DFT results

| compound | symmetry | theory | remark | E_f [eV per atom] |
|---|---|---|---|---|
| Ba2CuS3 | Immm | HSE06 | - | -1.6 |
| trigonal Cd₃HgS₆Zn₂ | P3m1 | r2SCAN+D3(BJ) | - | -0.8 |
| SrMnCoAs2 | F222 | LDA | doubtful: it includes the strain energy of another functional's geometry | -0.6 |
| tetragonal Al₂AsInP₂ | I4̄m2 | r2SCAN+D4 | - | -0.6 |